Computed values

Ca3Cu4 (R-3) by MS-PBEl -> mean density of states in a window of roughly ±0.4 eV centred on EF 0.447 states/eV per atom
NiPdCo6 (P3m1, No. 156) by DFT-HSE06 (remark: doubtful: the run may have ended in a false, metastable or unconverged electronic or spin state) -> mean density of states in a window of roughly ±0.2 eV centred on EF 0.326 states/eV per atom, spin polarization near the Fermi level -36.29 %, largest atomic spin magnetic moment 2.157 Bohr magnetons
Fe3GaAl (R-3m), Cd substituting for Al, 25% Cd by rVV10 -> mean density of states in a window of roughly ±0.4 eV centred on EF 0.837 states/eV per atom, spin polarization near the Fermi level -16.71 %, total magnetization of the cell 20.94 Bohr magnetons, largest atomic spin magnetic moment 1.837 Bohr magnetons
WNbSe3Te (P3m1, No. 156), neutral vacant Se site (site 2 of 6), calculated in a cell of 48 atoms by DFT-r2SCAN (remark: doubtful: the cells may differ in a second way, such as a distortion that only some of them made, so their differences needn't come from the stated change) -> mean density of states in a window of roughly ±0.4 eV centred on EF 0.495 states/eV per atom
Al3Ni5 (100) surface (Pbam, No. 55), film 7.4 angstroms in thickness by DFT-HSE06 -> work function 4.4 eV
PtNiNb2 (C2/m, No. 12) by DFT-r2SCAN -> mean atomic volume 15 Å3/atom
AlIn2Mg9 (P4/mmm, No. 123), neutral interstitial N, 48 atoms per supercell, pure elements as reference by TM (remark: doubtful: it includes the strain energy of another functional's geometry) -> E_f -0.7 eV
Al8Au15PtHf8 (F-43m, No. 216) by DFT-r2SCAN -> length of lattice vector a 13.13 Å
Y4GaTeSe2 (P2/m), neutral Ga-on-Te antisite, 32-atom cell by vdW-DF3-opt2 -> mean density of states in a window of roughly ±0.4 eV centred on EF 0.405 states/eV per atom
Sr2CaIr (Pnma), Fe substituting for Ir, 1 in 8 by r²SCAN+rVV10 -> mean density of states in a window of roughly ±0.4 eV centred on EF 0.560 states/eV per atom, spin polarization near the Fermi level 3.16 %, total magnetization of the cell 2.359 Bohr magnetons, largest atomic spin magnetic moment 2.933 Bohr magnetons
NiRu3 (P-6m2, No. 187) by DFT-r2SCAN -> mean density of states in a window of roughly ±0.2 eV centred on EF 0.918 states/eV per atom, ⟨vF⟩ 4.230 10⁵ m/s
Sc5Si3 (P63/mcm, No. 193), Lu incorporated on the Sc sublattice (15-fold site), on 1 of 30 sublattice sites by PET-OMAD-S (machine-learned potential) -> substitution energy E_sub 0.2 eV
AgTeO3 (P21/m, No. 11), Bi incorporated on the Te sublattice (6-fold site), on 1 of 8 sublattice sites by DFT (LDA) (remark: doubtful: it includes the strain energy of another functional's geometry) -> substitution energy E_sub 1.3 eV
Cu3Ag7 (110) surface (P4/mmm, No. 123), film 4.0 angstroms in thickness by DFT-r2SCAN -> mean density of states in a window of roughly ±0.2 eV centred on EF 0.290 states/eV per atom
InRu3Y4 (P4/mmm, No. 123), Ge incorporated on the In sublattice, on 1 of 4 sublattice sites by DFT-r2SCAN -> length of lattice vector a 4.871 Å, lattice constant c 7.077 Å, average bond length at the dopant site (14 nearest neighbors) 3.231 Å, relative change in volume per atom -1.059 %
In6Se3S2 (C2/m, No. 12), neutral S self-interstitial, 33 atoms per supercell, pure elements as reference by DFT-PBEsol -> E_f 0.3 eV